Computed values

formula & case & theory & remark & result \\
\hline
pair of neutral N and Na atoms in vacuum & lowest electronic state found, relative to the separated-atom limit & scalar-relativistic PBE0 & not checked against measurements & interaction energy at a separation of 0.7 Å 72.48 eV; interaction energy at a separation of 0.8 Å 44.76 eV; interaction energy at a separation of 0.9 Å 29.16 eV; interaction energy at a separation of 1 Å 19.81 eV; interaction energy at a separation of 1.1 Å 13.78 eV; interaction energy at a separation of 1.2 Å 9.656 eV \\
pair of neutral Al and I atoms in vacuum & lowest electronic state found, relative to the separated-atom limit & scalar-relativistic ωB97M-V & not checked against measurements & interaction energy at a separation of 2 Å -1.385 eV; interaction energy at a separation of 2.2 Å -3.190 eV \\
an isolated pair of neutral P and Ge atoms & lowest electronic state found, relative to the separate atoms & scalar-relativistic PBE0 & not checked against measurements & interaction energy at a separation of 0.5 Å 951.3 eV; interaction energy at a separation of 0.6 Å 536.6 eV; interaction energy at a separation of 0.7 Å 303.5 eV; interaction energy at a separation of 0.8 Å 180.5 eV; interaction energy at a separation of 0.9 Å 113.0 eV; interaction energy at a separation of 1 Å 73.09 eV \\
pair of neutral K and Pd atoms in vacuum & lowest electronic state found, relative to the separated-atom limit & scalar-relativistic r²SCAN & not checked against measurements & interaction energy at a separation of 1.2 Å 46.66 eV; interaction energy at a separation of 1.3 Å 29.50 eV; interaction energy at a separation of 1.4 Å 18.26 eV; interaction energy at a separation of 1.5 Å 10.94 eV; interaction energy at a separation of 1.6 Å 6.246 eV; interaction energy at a separation of 1.8 Å 1.428 eV \\
pair of neutral Al and In atoms in vacuum & lowest electronic state found, relative to the separated-atom limit & scalar-relativistic r²SCAN & not checked against measurements & interaction energy at a separation of 0.2 Å 11310.9 eV; interaction energy at a separation of 0.25 Å 6958.2 eV; interaction energy at a separation of 0.3 Å 4614.2 eV; interaction energy at a separation of 0.35 Å 3216.8 eV; interaction energy at a separation of 0.4 Å 2276.1 eV; interaction energy at a separation of 0.45 Å 1634.2 eV \\
an isolated pair of neutral Cl and Mo atoms & lowest electronic state found, relative to the separate atoms & scalar-relativistic ωB97M-V & not checked against measurements & interaction energy at a separation of 0.25 Å 7759.8 eV; interaction energy at a separation of 0.3 Å 5108.3 eV; interaction energy at a separation of 0.35 Å 3562.2 eV; interaction energy at a separation of 0.4 Å 2510.8 eV; interaction energy at a separation of 0.45 Å 1786.5 eV; interaction energy at a separation of 0.5 Å 1308.6 eV \\
pair of neutral N and Te atoms in vacuum & lowest electronic state found, relative to the separated-atom limit & scalar-relativistic LDA & not checked against measurements & interaction energy at a separation of 1 Å 63.49 eV; interaction energy at a separation of 1.1 Å 37.54 eV; interaction energy at a separation of 1.2 Å 20.56 eV; interaction energy at a separation of 1.3 Å 9.794 eV; interaction energy at a separation of 1.4 Å 3.173 eV; interaction energy at a separation of 1.5 Å -0.744 eV \\
pair of neutral Ne and Ga atoms in vacuum & lowest electronic state found, relative to the separated-atom limit & scalar-relativistic ωB97M-V & not checked against measurements & interaction energy at a separation of 1 Å 49.07 eV; interaction energy at a separation of 1.1 Å 29.94 eV; interaction energy at a separation of 1.2 Å 18.62 eV; interaction energy at a separation of 1.3 Å 11.85 eV; interaction energy at a separation of 1.4 Å 7.727 eV; interaction energy at a separation of 1.5 Å 5.163 eV \\